Calculated properties

| compound | space group | system | theory | remark | surface energy γ [J/m²] | observed |
|---|---|---|---|---|---|---|
| AlCu(11-20) surface | No. 166 | 6.9 Å film | EAM (force field) | - | 1.43 | - |
| InGaO3 | R-3 | (0001) surface, 4.7 Å film | PBEsol | - | 1.28 | - |
| BaHg(110) surface | No. 221 | 11.6 Å film | MACE-MPA-0 (machine-learned potential) | - | 0.32 | - |
| L11 CoPt(11-20) surface | - | 6.8 Å film | PET-OMat-S (machine-learned potential) | - | 2.18 | - |
| Ag | R-3m | (11-20) surface, 5.7 Å film | EAM (force field) | - | 1.07 | Ag (Fm-3m): mean surface energy = 1.14 J/m² (crystal-vapor) |
| Mg4PdZn(100) surface | No. 12 | 15.1 Å film | PBE | - | 0.71 | - |
| AgCu(11-20) surface | No. 166 | 9.6 Å film | r²SCAN | - | 1.15 | - |
| ScInN2 | C2/m | (010) surface, 8.2 Å film | PBEsol | doubtful: it includes the strain energy of another functional's geometry | 2.35 | - |
| CoNiAl2 | P4/mmm | (110) surface, 8.2 Å film | MACE-MPA-0 (machine-learned potential) | - | 1.79 | - |
| ε-Ag3Sn(100) surface | No. 59 | 4.9 Å film | PBE | - | 0.59 | - |
| MgScGaO4 | R3m | (11-20) surface, 8.2 Å film | RPBE | doubtful: it includes the strain energy of another functional's geometry | 0.99 | - |
| Ti2N2O(010) surface | No. 36 | 12.1 Å film | MACE-MPA-0 (machine-learned potential) | - | 1.21 | - |
| CdO | Fm-3m | (001) surface, 7.2 Å film | SevenNet-0 (machine-learned potential) | - | 0.53 | CdO (Fm-3m): mean surface energy = 0.5 J/m² (rough surface enthalpy from heat of dissolution of powder, heat of solution calorimetry) |
| GaAl2PAs2(11-20) surface | No. 156 | 7.9 Å film | PBEsol | - | 0.81 | - |
| MoP | P-6m2 | (11-20) surface, 14.6 Å film | PET-OMAD-S (machine-learned potential) | - | 2.53 | - |
| potarite (PdHg) | P4/mmm | (110) surface, 8.5 Å film | PET-OMAD-S (machine-learned potential) | - | 0.98 | - |